First-principles data

Task: estimate the r²SCAN result for double perovskite Ca$_{2}$FeReO$_{6}$ (remark: doubtful).
Answer: net magnetic moment μ 0.30 μB/atom
Experiment gives it a saturation moment per atom of 0.24 μB (double perovskite).